First-principles data

Within SevenNet-0 (machine-learned potential), CdSnO3 (Cmcm) (remark: without LO-TO splitting) is found to have a highest phonon wavenumber at q = 0 (without LO–TO splitting) of 602 cm-1.
orthorhombic Ag1 Cu2 Ir1 (Pmm2) was studied in GGA-PBEsol, where its bulk modulus B equals 193 GPa.
monoclinic Ca1 O4 Sr1 (C2) was studied in GGA-PBEsol, where its calculated minimum direct band gap equals 3.463 eV.
Within SevenNet-0 (machine-learned potential), tetragonal Al3 Ca1 Fe2 (P4/mmm) (on the lattice of CaRu2Al3) is found to have a lowest optical-branch frequency at the BZ center (negative for an imaginary mode) of 86.69 cm-1.
Within MEAM (force field), B2 TiCo (Pm-3m) (+2% biaxial strain in the (110) plane) (remark: without LO-TO splitting) is found to have a highest phonon wavenumber at q = 0 (without LO–TO splitting) of 314 cm-1.
rhombohedral Au1 Ba2 Cu1 (R3m) (+2.4% uniaxial strain along [1-100]) was studied in HSEsol, where its volume per atom equals 37.7 Å³ per atom.
Within r²SCAN, tetragonal Ag4 Br1 Cl3 (I-42m) (-1.5% uniaxial strain along [001]) is found to have a calculated E_gap of 1.60 eV.
tetragonal Li1 O2 Sc1 (I41/amd) (on the lattice of LiAlO2) was studied in B3PW91, where its calculated E_gap equals 5.29 eV.